Calculated properties

Calculations on Ga3Bi3Te4Se2 (P-1) with PET-OMAD-S (machine-learned potential) yield a lowest optical phonon at the zone centre (negative if imaginary) of 33.85 cm⁻¹.
With HISS, we obtain for NiC2N2SeS (Cm) (+1.5% uniaxial strain along [010]) a computed band gap of 3.10 eV.
With GGA-PBEsol, we obtain for InTlYCsI6 (R3) a hole mass (harmonic mean over directions) of 0.761 m_e, a shear modulus (Hill average) of 2.06 GPa, a Young's modulus (Hill average) of 5.82 GPa, an elastic constant C11 of 14.69 GPa, an elastic constant C12 of 12.88 GPa and an elastic constant C13 of 9.27 GPa.
With GGA-PBEsol, we obtain for Mo2ZrTaP4 (Amm2) a volume of 15.4 Å³/atom.
With PET-OMAD-S (machine-learned potential), we obtain for NiTiSi2 (P4/nmm) (remark: without LO-TO splitting) a highest zone-center phonon frequency of 389 cm-1.
With MACE-MPA-0 (machine-learned potential), we obtain for Nb3MoCN2 (Immm) a formation energy of -0.68 eV/atom.
Calculations on Ag2NiY3 (P4/mmm) with GGA-PBEsol yield a density of states within about 0.2 eV of the Fermi level of 0.734 states/eV per atom, a shear modulus (Hill average) of 30.66 GPa, a Young's modulus (Hill average) of 81.62 GPa, an elastic constant C11 of 118.4 GPa, an elastic constant C12 of 58.25 GPa and an elastic constant C13 of 63.79 GPa.
Calculations on Al3TiRh4 (P4/mmm) with GGA-PBEsol yield a volume of 13.5 Å³/atom.
Calculations on ZrHfCSe (R3m) with SevenNet-0 (machine-learned potential) yield an elastic constant C44 of 50.47 GPa, a Poisson's ratio (Hill average) of 0.298, a longitudinal speed of sound in a polycrystal of 4.970 km/s, a transverse speed of sound in a polycrystal of 2.668 km/s and an elastic Debye temperature of 349.6 K.
Calculations on TaSc2LiO6 (R3) (+2.25% biaxial strain in the (0001) plane, other dimensions held) with HSE yield a mean distance to the nearest neighbour of 2.019 Å, a shortest distance from Ta to its first shell of neighbours of 1.933 Å and a longest distance from Ta to its first shell of neighbours of 2.074 Å.
Calculations on K2SeCl4 (I4/mmm) with r²SCAN (remark: without LO-TO splitting) yield a highest zone-center phonon frequency of 262 cm-1.
With r²SCAN, we obtain for In2CS (P-4m2) a hole mass (harmonic mean over directions) of 0.204 m_e.